First-principles data

* the reaction CH3OH* → CH2OH* + H* on Ru(0001) precovered with 1.3 (EtCp) per nm², 1.59 nm² cell: RPBE//rev-vdW-DF2 (remark: the clean surface's cell may differ in width) ΔE$_a$,app (covered − clean), with gas-phase reference states 0.27 eV
* reaction MoCp(CO)2(NO)* → MoCp(CO)2* + NO* on Mo(110) precovered with 1.1 (Cp) per nm², lateral cell area: 1.75 nm²: r2SCAN+rVV10//rev-vdW-DF2 (remark: the same calculation in rev-vdW-DF2 missed its lab check on clean surfaces' barriers; only an estimate, as no saddle converged; the clean surface's value is doubtful) ΔE$_a$,app (covered − clean), with gas-phase reference states -0.04 eV